First-principles data

When Ca3YAs3 (P213) is calculated with HSE06, the calculated direct band gap is 1.72 eV and the calculated electronic band gap Eg with SOC included is 1.56 eV.

We ran HSE06 on NpPb2Tl3S6 (No. 12) and found that its calculated direct band gap is 1.39 eV.

We ran HSE06 on InCdYS4 (No. 74) and found that its calculated direct band gap is 2.14 eV and its calculated electronic band gap Eg with SOC included is 2.13 eV.

We ran HSE06 on Pu2CrNa3Se6 (No. 12) and found that its calculated direct band gap is 1.33 eV.

When Mn2HfS4 (P4122) is calculated with HSE06, the calculated direct band gap is 1.70 eV and the calculated electronic band gap Eg with SOC included is 1.39 eV.

We ran HSE06 on InDy3S6 (No. 58) (remark: 4f levels left out) and found that its calculated direct band gap is 1.79 eV.

When Rb3(B12H12)Br (R-3m) is calculated with HSE06, the calculated direct band gap is 6.15 eV, the calculated electronic band gap Eg with SOC included is 5.99 eV and the calculated minimum direct band gap with spin-orbit coupling is 6.03 eV.

We ran HSE06 on Cu3BiSe3 (No. 148) and found that its calculated direct band gap is 1.37 eV, its calculated electronic band gap Eg with SOC included is 0.64 eV and its calculated minimum direct band gap with spin-orbit coupling is 0.69 eV.

We ran r2SCAN on ordered Na1.5Li0.5CO3 (No. 12) and found that its calculated direct band gap is 5.13 eV.

We ran HSE06 on MnKRbF6 (No. 216) and found that its calculated direct band gap is 5.72 eV.

We ran HSE06 on ordered NaIn0.5Ga0.5Br2 (No. 10) and found that its calculated direct band gap is 3.20 eV and its calculated electronic band gap Eg with SOC included is 2.98 eV.

We ran GW (G0W0@r2SCAN) on Sr3Ga3Ge2SbO14 (P321) and found that its calculated direct band gap is 6.02 eV, its Z factor at the valence band edge is 0.78, its Z_CBM is 0.84, its calculated electronic band gap Eg with SOC included is 5.94 eV and its calculated minimum direct band gap with spin-orbit coupling is 6.03 eV.

When Mn4Tb2Ba2O11 (No. 72) is calculated with HSE06 (remark: 4f levels left out), the calculated direct band gap is 3.11 eV.

When monoclinic cacodylic acid (C2H7AsO2) is calculated with r2SCAN+rVV10, the calculated direct band gap is 5.39 eV.

We ran HSE06 on β-ferric phosphate and found that its calculated direct band gap is 4.15 eV.

We ran r2SCAN on zinc metagermanate (No. 51) and found that its calculated direct band gap is 1.66 eV.

When MgAg2Rb2Cl6 (No. 166) is calculated with HSE06, the calculated direct band gap is 4.08 eV and the calculated electronic band gap Eg with SOC included is 4.01 eV.

We ran HSE06 on phosphorus tribromide (No. 62) and found that its calculated direct band gap is 4.14 eV and its calculated electronic band gap Eg with SOC included is 3.97 eV.

We ran HSE06 on Ni2Ra2KF9 (No. 160) and found that its calculated direct band gap is 6.39 eV and its calculated electronic band gap Eg with SOC included is 6.29 eV.

When C16H24CoN6O12 (No. 2) is calculated with HSE06, the calculated direct band gap is 3.89 eV.

We ran HSE06 on Mg2InTaO6 (R3) and found that its calculated direct band gap is 5.64 eV, its calculated electronic band gap Eg with SOC included is 5.49 eV and its calculated minimum direct band gap with spin-orbit coupling is 5.63 eV.

When BiLaF6 (No. 38) is calculated with r2SCAN, the calculated direct band gap is 5.73 eV and the calculated electronic band gap Eg with SOC included is 4.63 eV.

When C17H17BrO3 (No. 2) is calculated with HSE06, the calculated direct band gap is 4.64 eV and the calculated electronic band gap Eg with SOC included is 4.58 eV.

We ran HSE06 on InGeO3 (No. 15) and found that its calculated direct band gap is 2.87 eV and its calculated electronic band gap Eg with SOC included is 2.87 eV.